Calculated properties

crystal & symmetry & case & method & r2SCAN E_ads(H2O, molecular) [eV] \\
\hline
HfZrIr intermetallic & No. 62 & (001) facet & DFT (r2SCAN) & -1.06 \\
MnGa2 intermetallic & No. 123 & (100) facet & DFT (r2SCAN) & -0.29 \\
lanthanum magnesium antimonide (LaMg3Sb3) & No. 148 & (11-23) facet & DFT (r2SCAN) & -0.87 \\
CuAu II(1110) slab & - & - & DFT (r2SCAN) & -0.40 \\
Cu2Ag & I4/mmm & (001) surface & DFT (r2SCAN) & -0.25 \\
magnesium zirconium nitride (MgZr4N5) & No. 87 & (001) facet & DFT (r2SCAN) & -0.64 \\
Ni5Pd7 intermetallic & No. 12 & (001) facet & DFT (r2SCAN) & -0.53 \\
Tb3Cu2Ge4 & C2/m & (310) surface & DFT (r2SCAN) & -0.97 \\
ordered NiGe0.75Si0.25(001) slab & No. 11 & - & DFT (r2SCAN) & -0.52 \\
spinel FeCr2S4 & Fd-3m & (100) surface & DFT (r2SCAN) & -0.97 \\
Y2Cu2Pb intermetallic & No. 127 & (201) facet & DFT (r2SCAN) & -0.95 \\
Co4Ir intermetallic & No. 87 & (121) facet & DFT (r2SCAN) & -0.45 \\